{"formula": "clean Mo(110) surface", "case": "reaction [C5H14NSi]* + HfCl4 → Cl* + [C5H14NSi]HfCl3* at a full inhibitor layer of (dimethylamino)trimethylsilane (bound by SiMe3(NMe2) → SiC5H14N* + ½ H2; 2.0 per nm²), cell footprint 1.54 nm²", "xc": "r2SCAN+rVV10", "Bader charge of the reacting Mo atom at the transition state [e]": 0.10, "Bader charge of the reacting N atom at the transition state [e]": -1.45, "Bader charge of the reacting Hf atom at the transition state [e]": 2.36, "Bader charge of the reacting Cl atom at the transition state [e]": -0.73}